Calculated properties

Task: estimate the DD-r2SCAN result for Mn_Si in beta-silicon nitride (energetically preferred configuration in each charge state) (remark: not checked against measurements).
Answer: (-1/-2) double acceptor level above the valence band 3.34 eV, dε(-1/-2)/dP, referenced to the VBM 26 meV/GPa and linear pressure coefficient of E_CBM − ε(-1/-2) -12 meV/GPa

Task: estimate the HSE06 on r2SCAN geometries result for In dissolved interstitially in amorphous silicon nitride SiN:H with 20% H (averaged over cells with only the lowest-energy site of each counted) (remark: not checked against measurements; the glass is a bond-switching model; the guest binds to a flaw of the glass in some cells).
Answer: (+3/+1) transition level above the valence band 0.90 eV and (+1/0) donor level above the valence band 3.33 eV

Q: What does G0W0 from r2SCAN + r2SCAN+rVV10 relaxation energies give for C on In's site in In3AlAs4 in P-43m (an ordered alloy) (remark: spin-orbit coupling matters here, and is left out; not converged with the cell's size; not checked against measurements)?
A: The (+1/0) donor level above the valence band is 1.17 eV.

Q: What does DD-RSH-CAM give for C_Al in aluminum nitride (AlN) (remark: a charge may not be stable; this method missed its lab check)?
A: The (+1/0) donor level above the valence band is 4.48 eV, the (+1/0) donor level below the conduction band is 1.92 eV, the (0/-1) acceptor level above the valence band is 4.71 eV and the (0/-1) acceptor level below the conduction band is 1.68 eV.

Q: What does DFT-HSE06 give for Ta_W in free-standing monolayer 2H-WSe2 under 2% biaxial tensile strain (remark: depends on the cell's size; such values missed their lab check)?
A: The (+1/0) donor level above the valence band is -0.21 eV, the (+1/0) donor level below the conduction band is 2.00 eV and the ε(+1/0) vs. vacuum is -5.77 eV.

Q: What does HISS give for the Ga_Si-Vac_Si associate in zinc-blende SiGe (alloy with ordered site occupancy, spin-only moment 0 μ_B at charge state -1, 1 μ_B at charge state -2) (remark: the same atoms are lower as another defect; the spin is unsure; the pair isn't bound at some charges; this method missed its lab check)?
A: The (-1/-2) double acceptor level above the valence band is 0.84 eV and the (-1/-2) double acceptor level below the conduction band is 0.51 eV.

Task: estimate the r2SCAN with HSE06 band edges result for Mo_i in germanium (Ge) (remark: an unsure finite-size correction; a lower state may be missing; spin-orbit coupling matters here, and is left out; less sure for a partly filled d or f shell; this method missed its lab check).
Answer: (+1/0) donor level above the valence band 0.37 eV and (+1/0) donor level below the conduction band 0.39 eV

Q: What does r2SCAN with HSE06 band edges give for Ni_Al in monoclinic scandium aluminum nitride (ScAl7N8) in #8 (ordered alloy, Wyckoff position 2a, coordinated by 4 N at an average distance of 1.91 Å) (remark: less sure for a partly filled d or f shell; a charge may not be stable; an unsure finite-size correction; the host's gap may be too narrow; this method missed its lab check)?
A: The (-2/-3) triple acceptor level above the valence band is 5.31 eV and the (-2/-3) triple acceptor level below the conduction band is 0.04 eV.

Q: What does DFT-HSE06 give for Zr_Hf in monoclinic hafnium oxide (remark: less sure for a partly filled d or f shell; the host's gap may be too narrow)?
A: The (0/-1) acceptor level above the valence band is 5.56 eV and the (0/-1) acceptor level below the conduction band is 0.12 eV.

Task: estimate the HSE06 on r2SCAN geometries result for an extra Rh atom in organosilicate low-k glass (SiCOH) with one methyl group bonded to each Si (averaged over cells with only the lowest-energy site of each counted) (remark: not checked against measurements; the glass is a bond-switching model).
Answer: (+2/+1) double donor level above the valence band 0.92 eV, (+1/0) donor level above the valence band 2.94 eV and (0/-1) acceptor level above the valence band 5.07 eV

Task: estimate the DFT-HSE06 result for W_Zr in monoclinic zirconia (net spin moment: 2 μB for charge 0, 3 μB for charge -1).
Answer: (0/-1) acceptor level above the valence band 4.82 eV and (0/-1) acceptor level below the conduction band 0.47 eV

Task: estimate the DFT-HSE06 result for Ta_i in sinoite (disilicon dinitride oxide) (remark: a lower state may be missing; spin-orbit coupling matters here, and is left out; less sure for a partly filled d or f shell; the host's gap may be too narrow; this method missed its lab check).
Answer: (-2/-3) triple acceptor level above the valence band 5.96 eV and (-2/-3) triple acceptor level below the conduction band 0.63 eV

Q: What does r2SCAN with HSE06 band edges give for As_O in hafnon (hafnium silicate) (remark: an unsure finite-size correction; a charge may not be stable; the host's gap may be too narrow; this method missed its lab check)?
A: The (+3/+2) triple donor level above the valence band is 2.72 eV and the (+3/+2) triple donor level below the conduction band is 4.52 eV.

Task: estimate the DFT-r2SCAN result for In on Si's site in 4H-SiC in P63mc (in its lowest form at each charge) (remark: not checked against measurements).
Answer: (0/-1) acceptor level above the valence band 0.30 eV, dε(0/-1)/dP, referenced to the VBM 2 meV/GPa and linear pressure coefficient of E_CBM − ε(0/-1) 0 meV/GPa

Task: estimate the DD-r2SCAN result for Cr_Ga in monoclinic gallium oxide (energetically preferred configuration in each charge state) (remark: its two charges lie on unlike sites or axes; not checked against measurements).
Answer: (+2/+1) double donor level above the valence band 1.09 eV, dε(+2/+1)/dP, referenced to the VBM -19 meV/GPa and linear pressure coefficient of E_CBM − ε(+2/+1) 64 meV/GPa

Task: estimate the HSE06 + a hydrogenic model with r2SCAN's band mass result for Na_i in zinc-blende aluminum phosphide (remark: a lower state may be missing; this method missed its lab check).
Answer: (+1/0) donor level above the valence band 2.23 eV and (+1/0) donor level below the conduction band 0.05 eV